Simulation summary

Sc3Ru2Co (C2/m), molybdenum-on-ruthenium substitution, on 1 of 8 sublattice sites / r²SCAN / density of states within about 0.4 eV of the Fermi level 0.639 states/eV per atom
TaIrCo (P6_3/mmc), niobium-on-tantalum substitution, x_Nb = 8.33% / r2SCAN+rVV10 / density of states within about 0.4 eV of the Fermi level 0.636 states/eV per atom
FePt5 (C2/m) / r²SCAN / density of states within about 0.4 eV of the Fermi level 0.841 states/eV per atom / spin polarisation near the Fermi level -18.01 % / largest spin moment on one atom 3.442 μB
Mg3Al13 (Amm2) / r²SCAN (remark: doubtful: the k-mesh, or the interpolation on it, may be too coarse) / density of states within about 0.4 eV of the Fermi level 0.307 states/eV per atom
Co3Ni3Cu10 (Cmmm) / rMS-RPBEl / density of states within about 0.4 eV of the Fermi level 0.646 states/eV per atom / spin polarisation near the Fermi level -51.31 % / largest spin moment on one atom 1.974 μB
Si6C5Ge (P-4m2), neutral missing carbon atom (site 3 of 3), 48 atoms per supercell / OFR2 (remark: doubtful: the cell's symmetry or starting geometry may have kept it from a lower structure) / density of states within about 0.4 eV of the Fermi level 0.163 states/eV per atom
Ca4PdAg (P4/mcc), platinum-on-palladium substitution, on 1 of 4 sublattice sites / MS1 / density of states within about 0.4 eV of the Fermi level 0.627 states/eV per atom
ScHf3Al8 (P3m1), silicon-on-aluminum substitution (site 3 of 4), on 1 of 24 sublattice sites / r²SCAN / density of states within about 0.4 eV of the Fermi level 0.360 states/eV per atom
CdHgZn2Sn4Sb8 (C2) / LDA / density of states within about 0.4 eV of the Fermi level 0.199 states/eV per atom
Ta2NbW3C6 (Cm), neutral W vacancy (site 2 of 3), 24-atom cell / GAM / density of states within about 0.4 eV of the Fermi level 0.423 states/eV per atom
Ni15RhAl16 (Fm-3m) / PBEsol / density of states within about 0.4 eV of the Fermi level 0.435 states/eV per atom
BaCaAu2 (P4/mmm), Zr substituting for Ca, 1 in 8 / LDA / density of states within about 0.4 eV of the Fermi level 0.686 states/eV per atom
Ge4Si5C3 (P3m1), bismuth-on-germanium substitution (site 1 of 4), on 1 of 12 sublattice sites / GFN1-xTB (tight binding) / density of states within about 0.4 eV of the Fermi level 0.185 states/eV per atom
V3MnGa2C2 (P3m1), neutral Mn vacancy, 32-atom cell / PBEsol / density of states within about 0.4 eV of the Fermi level 0.617 states/eV per atom / spin polarisation near the Fermi level 8.18 % / largest spin moment on one atom 0.923 μB
quadruple perovskite Fe4Cu3CdO12 / r²SCAN / density of states within about 0.4 eV of the Fermi level 0.235 states/eV per atom / spin polarisation near the Fermi level 12.98 % / largest spin moment on one atom 3.249 μB
SnAg2InBi (P3m1) / r2SCAN+D3(BJ)-ATM / density of states within about 0.4 eV of the Fermi level 0.359 states/eV per atom